First-principles data

Ba₂SnSiGe₂ (space group Pc) / HSE06 hybrid DFT (remark: doubtful: it includes the strain energy of another functional's geometry) / mixing enthalpy with respect to P2/c BaSiGe and P2/c BaSnGe 9.980 meV atom⁻¹